[r2SCAN ΔSCF on r2SCAN+rVV10 geometries] OH-terminated α-cristobalite SiO₂(101) bearing 4.9 single Si–OH groups per square nanometer, O atom (in C2H4O; bonded to C, and to Si of the surface) of reacted MeCHO (turned into C2H5O2 (with OH from the slab, on Si)), adsorbed at an areal density of 0.61/nm² (remark: its lab check passed, but had no case like this; other products may be lower): O 1s binding energy (referenced to the vacuum level of the adsorbate-free surface, calibrated to one measured line) = 537.88 eV, E_B(O 1s) − E_B(substrate O 1s) = -0.10 eV, initial-state contribution to the O 1s core-level shift relative to the substrate peak = -0.03 eV, ΔBE_final(O 1s) vs. substrate peak = -0.07 eV